Computed values

Task: estimate the SG4 result for CdZnTiSe₄ [I-4].
Answer: average volume per atom 25 A^3/atom

Q: What does MACE-MPA-0 (machine-learned potential) give for Ta₃Co₂Cu [P4/mmm]?
A: The lowest optical phonon frequency at Γ (imaginary shown as negative) is 62.48 1/cm.

Task: estimate the PET-OMat-S (machine-learned potential) result for Li₂Ba₂SbBi [P-6m2].
Answer: ΔEf -0.9 eV atom⁻¹

Task: estimate the PET-OMat-S (machine-learned potential) result for Cu₃Pb [Pmmn].
Answer: ΔEf 0.2 eV atom⁻¹

Task: estimate the HSE result for AgCo₅Al₆ [Cmmm].
Answer: average DOS within approximately ±0.4 eV of the Fermi level 0.282 states/eV per atom, spin polarisation of the electronic states near the Fermi level -18.31 % and maximum atom-resolved spin moment 1.347 μ_B

Task: estimate the r²SCAN result for Ti₃AuIn₂ [P4/mmm].
Answer: elastic tensor component C33 171.8 GPa, elastic tensor component C44 87.55 GPa, Poisson's ratio (Hill) 0.286, isotropic aggregate VP 4.782 km s⁻¹, S-wave velocity of the polycrystalline material 2.616 km s⁻¹ and elastic-constant Debye temperature TD 329.9 K

Q: What does HISS give for Mo3Cd [Pm-3n]?
A: The average volume per atom is 16 A^3/atom.

Task: estimate the r²SCAN result for Cd₃ZnS₂Te₂ [R3m].
Answer: average volume per atom 28 A^3/atom